Task: estimate the r2SCAN meta-GGA result for Pt2Sn3 (space group P63/mmc).
Answer: mean density of states in a window of roughly ±0.2 eV centred on E_F 0.306 states/eV per atom

Q: What does DFT-LDA give for tetragonal Fe6CoNi (space group P4/mmm)?
A: The mean density of states in a window of roughly ±0.2 eV centred on E_F is 0.883 states/eV per atom, the spin polarization P close to the Fermi level is -38.81 % and the largest atomic spin magnetic moment is 2.541 Bohr magnetons.

Q: What does DFT (PBEsol) give for orthorhombic HfTa3Si4 (space group Pmmm)?
A: The mean density of states in a window of roughly ±0.2 eV centred on E_F is 0.419 states/eV per atom.

Task: estimate the DFT (PBEsol) result for hexagonal manganese telluride (space group P63/mmc) (remark: doubtful).
Answer: mean density of states in a window of roughly ±0.2 eV centred on E_F 0.354 states/eV per atom

Q: What does DFT-LDA give for hexagonal CoCu (space group P63/mmc)?
A: The mean density of states in a window of roughly ±0.2 eV centred on E_F is 1.047 states/eV per atom, the mean carrier speed at the Fermi energy is 3.067 10⁵ m/s, the spin polarization P close to the Fermi level is -64.48 % and the largest atomic spin magnetic moment is 1.507 Bohr magnetons.

Q: What does DFT (PBEsol) give for D022 TaGa3?
A: The mean density of states in a window of roughly ±0.2 eV centred on E_F is 0.193 states/eV per atom.

Q: What does revPBE+D3(BJ) give for trigonal AuCuSn2 (space group P-3m1) (+1.5% uniaxial strain along [1-100], other dimensions held) (remark: doubtful: the k-mesh, or the interpolation on it, may be too coarse)?
A: The mean density of states in a window of roughly ±0.2 eV centred on E_F is 0.319 states/eV per atom and the mean carrier speed at the Fermi energy is 11.35 10⁵ m/s.

Q: What does DFT-LDA give for rock-salt silver fluoride (-2.4% uniaxial strain along [001]) (remark: doubtful)?
A: The mean density of states in a window of roughly ±0.2 eV centred on E_F is 0.242 states/eV per atom.

Task: estimate the SCAN result for trigonal ordered Ge0.75Sn0.25 (space group P3m1).
Answer: mean density of states in a window of roughly ±0.2 eV centred on E_F 0.071 states/eV per atom

Q: What does DFT (PBEsol) give for alpha-NiS (space group P63/mmc)?
A: The mean density of states in a window of roughly ±0.2 eV centred on E_F is 0.612 states/eV per atom and the mean carrier speed at the Fermi energy is 3.642 10⁵ m/s.

Q: What does DFT (PBEsol) give for cubic Au2NiAg (space group F-43m) (on the lattice of Cu2NiAg)?
A: The mean density of states in a window of roughly ±0.2 eV centred on E_F is 0.389 states/eV per atom, the mean carrier speed at the Fermi energy is 7.332 10⁵ m/s and the largest atomic spin magnetic moment is 0.000 Bohr magnetons.

Task: estimate the DFT-LDA result for 1T-tantalum diselenide.
Answer: mean density of states in a window of roughly ±0.2 eV centred on E_F 0.471 states/eV per atom and mean carrier speed at the Fermi energy 5.972 10⁵ m/s